DFT results

ZrO2(-111) (monoclinic, clean surface), surface Zr atom (bonded to 6 O, and to C of the adsorbate; 1.4 Å below the adsorbate-free surface's top heavy atom) beside intact adsorbed GaMe3, adsorption density 0.75 nm⁻² / HSE06 ΔSCF on r2SCAN+rVV10 geometries (remark: its lab check passed, but had no case like this; less sure for a transition metal in a compound) / core-level Zr 3d5/2 binding-energy shift (relative to the substrate's own line) 0.22 eV